Computed values

spinel manganese chromite by LDA => magnetic moment 0.14 μB/atom [measured: saturation moment per atom = 0.171 μB (spinel)]
TiIn3O6 (R3, no. 146), +1.2% axial strain in the [11-20] direction by PBEsol => magnetic moment 0.04 μB/atom